Simulation summary

At the r²SCAN+rVV10 with HSE06 band edges level, P-6m2 NbN(10-10) on Fm-3m Li2S(110), fit 2 (remark: this method failed a lab check: a barrier's change between two metals on one substrate) shows a ΦBn of 3.15 eV and a ΦBp of 1.17 eV.

According to r²SCAN+rVV10 with HSE06 band edges, a film of CoSi2(111) on BAs(110) (remark: this method failed a lab check: a barrier's change between two metals on one substrate) has a ΦBn of 1.27 eV and a ΦBp of 0.483 eV.

At the r²SCAN+rVV10 with HSE06 band edges level, a film of hexagonal NbN(10-11) on GdScO3(001) (remark: this method failed a lab check: a barrier's change between two metals on one substrate; 4f levels left out) shows a ΦBn of 2.22 eV and a ΦBp of 4.06 eV.

At the r²SCAN+rVV10 with HSE06 band edges level, the IrTe2/ML MoSi2N4 contact (remark: this method failed a lab check: a barrier's change between two contacts, against spectra) shows a ΦBn of 1.36 eV and a ΦBp of 1.02 eV.

According to r²SCAN+rVV10 with HSE06 band edges, the VS2/ML MoSi2N4 contact (remark: this method failed a lab check: a barrier's change between two contacts, against spectra) has a ΦBn of 1.92 eV and a ΦBp of 0.462 eV.

According to r²SCAN with hybrid band edges, the a-Hf0.9Er0.1O1.95–GaN interface (remark: a learned potential made the glass; this method failed a lab check: barrier for electrons; 4f levels left out) has a conduction band offset (Hf0.9Er0.1O1.95 relative to GaN) of 1.82 eV.

At the r²SCAN+rVV10 with HSE06 band edges level, Pm-3m PrHg(100) on P4/nmm NaMgAs(001) (remark: this method failed a lab check: a barrier's change between two metals on one substrate; 4f levels left out) shows a ΦBn of -0.0133 eV and a ΦBp of 1.77 eV.

According to r²SCAN+rVV10 with HSE06 band edges, a film of Nb(110) on CaPdF6(01-12) (remark: this method failed a lab check: a barrier's change between two metals on one substrate) has a ΦBn of 1.46 eV and a ΦBp of 2.98 eV.

At the r²SCAN+rVV10 with HSE06 band edges level, a film of Sm(0001) on cubic HfO2(111) (remark: this method failed a lab check: a barrier's change between two metals on one substrate; 4f levels left out) shows a ΦBn of 0.993 eV and a ΦBp of 4.44 eV.

According to r²SCAN+rVV10 with HSE06 band edges, Fm-3m PtIn2(111) on F-43m AlSb(111)B, fit 2 (remark: this method failed a lab check: a barrier's change between two metals on one substrate) has a ΦBn of 1.41 eV and a ΦBp of 0.142 eV.

According to r²SCAN+rVV10 with HSE06 band edges, a film of HfIr3(110) on Sr3Sn2O7(100), lattice match 2 (remark: this method failed a lab check: a barrier's change between two metals on one substrate) has a ΦBn of 0.599 eV and a ΦBp of 3.53 eV.

At the r²SCAN+rVV10 with HSE06 band edges level, NiAl(110) on HfO2(210) (polar orthorhombic hafnia structure) shows a ΦBn of 2.44 eV.

According to r²SCAN+rVV10 with HSE06 band edges, a film of Yb(110) on InSb(110) (remark: this method failed a lab check: a barrier's change between two metals on one substrate) has a ΦBn of -0.194 eV and a ΦBp of 0.283 eV.

According to r²SCAN+rVV10 with HSE06 band edges, a film of Ag(111) on Nd2O2S(0001) (remark: this method failed a lab check: a barrier's change between two metals on one substrate; 4f levels left out) has a ΦBn of 1.70 eV and a ΦBp of 2.19 eV.

According to r²SCAN+rVV10 with HSE06 band edges, a film of NbSe2(0001) on rhombohedral Ga2O3(0001) (remark: this method failed a lab check: a barrier's change between two metals on one substrate) has a ΦBn of 3.00 eV and a ΦBp of 1.63 eV.

According to r²SCAN+rVV10 with HSE06 band edges, a film of YSb(100) on KCl(100) (remark: this method failed a lab check: a barrier's change between two metals on one substrate) has a ΦBn of 1.19 eV and a ΦBp of 5.40 eV.